Formula & Symmetry & System & Theory & Remark & Unrelaxed formation energy E_f [eV] & Total moment difference (final − initial) [Bohr magnetons] \\
\hline
scandium bismuth antimonide Sc₄BiSb₃ & I4/mmm, #139 & neutral vacancy on the Bi sublattice, Bi-rich & r2SCAN+rVV10 & - & 2.94 & 0.0 \\
cobalt titanium silicide Co₂TiSi & Fm-3m, #225 & neutral vacancy on the Si sublattice, Si-rich & r²SCAN & ends as Co on Si's site beside a vacancy of Co & 4.48 & -2 \\